{"formula": "Ag2InGaO4", "sg": "P-3m1", "xc": "r2SCAN+rVV10", "theoretical electronic band gap [eV]": 0.84}
{"formula": "Ag2HgGeTe2Se2", "sg": "C2, monoclinic", "xc": "r2SCAN with spin-orbit coupling", "energy gap from the r2SCAN meta-GGA with spin-orbit interaction [eV]": 0.14}
{"formula": "calcium zirconium nitride CaZrN2", "sg": "R-3m, rhombohedral", "xc": "r2SCANh", "theoretical electronic band gap [eV]": 1.41}
{"formula": "Li-Mg compound Li4Mg", "sg": "R-3m, rhombohedral", "xc": "r2SCAN+rVV10", "crystal elongation from the Wulff construction": 1, "flatness of the equilibrium crystal habit": 1.069, "Wulff area fraction of the main facet family [%]": 38, "weighted surface energy γ̄ (Wulff shape) [J m-2]": 0.60, "E_form (5 nm NP) [eV atom⁻¹]": 0.089, "sphericity of the Wulff shape": 0.95}
{"formula": "K2Ag2GeS4", "sg": "Fddd, orthorhombic", "xc": "r2SCAN+rVV10", "minimum site-exchange energy of two unlike atoms [eV]": 1.21}
{"formula": "TeSO4", "sg": "Cc, monoclinic", "xc": "DFT (r2SCAN)", "formation energy [eV atom⁻¹]": -1.05}
{"formula": "V6GaSn", "sg": "Pm-3", "case": "(100) surface", "xc": "DFT (r2SCAN)", "remark": "on the V2Sn side of (100), with the saddle 0.53 eV below the gas", "dissociative adsorption barrier of gas-phase NH3 (r2SCAN) [eV]": 0.00}
{"formula": "mercury beryllium selenide Hg4BeSe5", "sg": "I-4, tetragonal", "case": "(210) slab, against: water", "xc": "band alignment (HSE06, as a correction to r2SCAN+rVV10)", "HSE06 driving force for photocatalytic H₂ evolution at pH 7 [eV]": -1.22, "depth of the valence band edge below the water oxidation level at pH 7 with the HSE06 hybrid functional [eV]": 0.61, "lower of the HSE06 driving forces for hydrogen and oxygen evolution at pH 7 [eV]": -1.22}
{"formula": "ferrocolumbite (FeNb2O6)", "xc": "DFT (r2SCAN)", "ρ_calc [g/cc]": 5.47, "energy relative to the most stable decomposition products [meV atom⁻¹]": -19, "atomization energy per atom [eV atom⁻¹]": 6.43}
{"formula": "iron aluminum silicide Fe2Al3Si", "sg": "Fd-3m, cubic", "case": "(331) slab", "xc": "DFT (r2SCAN)", "surface formation energy [J m-2]": 1.66}
{"formula": "palladium aluminum silicide Pd4Al3Si", "sg": "R3, rhombohedral", "xc": "DFT (r2SCAN)", "ρ_calc [g/cc]": 7.81, "energy relative to the most stable decomposition products [meV atom⁻¹]": 3, "atomization energy per atom [eV atom⁻¹]": 4.80, "DOS at the Fermi level [per eV per atom]": 0.20}
{"formula": "Pd3HgPbSe2", "sg": "R-3m", "case": "(0001) surface", "xc": "DFT (r2SCAN)", "surface formation energy [J m-2]": 0.30}
{"formula": "Na-Sr-Pd compound NaSr2Pd", "sg": "C2/m, monoclinic", "xc": "DFT (r2SCAN)", "mean atomic volume [Å3/atom]": 37.3}
{"formula": "beta-Sr2SiO4(001) surface", "sg": "P2_1/c, monoclinic", "xc": "band alignment in G0W0 (on r2SCAN's bands)", "remark": "about 1.3 eV more on a face of like energy", "E_vac − E_VBM (G0W0, lowest-energy surface) [eV]": 6.19, "depth of the G0W0 quasiparticle conduction band edge below the vacuum level [eV]": -1.39}
{"formula": "vanadium germanide VGe", "sg": "P2_13, cubic", "xc": "DFT (r2SCAN)", "mean atomic volume [Å3/atom]": 14.2}
{"formula": "Zn15TlSi16As16P16", "sg": "C2, monoclinic", "xc": "r2SCANh", "formation energy [eV atom⁻¹]": -0.31}